RbCl₂F (space group P4/mmm, no. 123), +1% axial strain in the [100] direction | LDA | softest optical mode frequency at q = 0 (negative if unstable): 47.14 cm-1
FeGaSi (iron gallium silicide) (space group F-43m, no. 216) | r²SCAN (remark: doubtful: a missing or small moment may come from starting with too little spin, or none) | softest optical mode frequency at q = 0 (negative if unstable): 227.7 cm-1